Simulation summary

MACE-MPA-0 (machine-learned potential) predicts that silicon-site manganese (next to 3 Ge and 1 Sn) in Sn5Ge4Si3 (space group #156) (substituted fraction x = 1/9) has a substitution energy of 0.8 eV.
HSEsol gives the IrRuSrSi2 (100) surface (space group #119) (6.2 Å thin film) a density of states within about 0.2 eV of the Fermi energy of 0.302 states/eV per atom.
GGA-PBEsol gives a neutral aluminum-on-phosphorus antisite defect (site 2 of 2) in ordered Ga0.5Al2.5N2P (space group #8) (24-atom simulation cell) (remark: doubtful) a net spin magnetisation per cell of 0.124 Bohr magnetons and a maximum atom-resolved spin moment of 0.018 Bohr magnetons.
r2SCAN meta-GGA gives Ni2Hf3Si4 (space group #12) a ΔH_f of -0.8 eV atom⁻¹.
HSE06 hybrid DFT predicts that a neutral magnesium vacancy (next to 6 Mg and 8 Rh) in Rh4TiMg3 (space group #166) (32-atom simulation cell) has a density of states within about 0.4 eV of the Fermi energy of 0.349 states/eV per atom.
r2SCAN meta-GGA predicts that cobalt-site copper in NiCo (space group #166) (dopant: Cu, 12.5%) has a density of states within about 0.4 eV of the Fermi energy of 0.996 states/eV per atom, a spin polarization near the Fermi level of -70.87 %, a net spin magnetisation per cell of 18.63 Bohr magnetons and a maximum atom-resolved spin moment of 1.940 Bohr magnetons.
HSE06 hybrid DFT predicts that the (110) surface of NbPt4Pd2 (space group C2/m) (10.7 Å film) (remark: doubtful: it includes the strain energy of another functional's geometry) has an E_surf of 2.0 J/m^2.
MS0 gives the Nb2HfSi2 (100) surface (space group #127) (10.2 Å thin film) an electron work function of 4.0 eV.
HSE06 hybrid DFT gives calcium-site sodium in Ni2YCaAs2 (space group #164) (substituted fraction x = 1/4) a density of states within about 0.4 eV of the Fermi energy of 0.288 states/eV per atom.
r2SCAN meta-GGA gives the Co2Mo2W (100) surface (space group #107) (10.8 Å thin film) a mean distance to the closest neighbouring atom of 2.512 angstrom, a geometric slab thickness excluding atomic radii of 9.377 angstrom and a minimum atomic pair distance r_min of 2.361 angstrom.
MEAM (force field) predicts that NiFe2Mn (space group #99) has an atomic volume of 12 Å³/atom.
HSE06 hybrid DFT predicts that Ir2MoHg (space group #123) has an atomic volume of 16 Å³/atom.
GGA-PBEsol gives Y2CN2O2 (space group #164) an atomic volume of 14 Å³/atom.
r2SCAN meta-GGA predicts that the Zn3Cd2MgS6 (10-10) surface (space group #157) (17.6 Å thin film) has an electron affinity of 3.7 eV.
rev-vdW-DF2 gives a neutral barium vacancy in In2YBa (space group #123) (32-atom simulation cell) a density of states within about 0.4 eV of the Fermi energy of 0.682 states/eV per atom.
DFT-LDA gives the ordered MgSe0.5Te0.5 (11-20) surface (space group #166) (8.0 Å thin film) an electron affinity of 3.9 eV.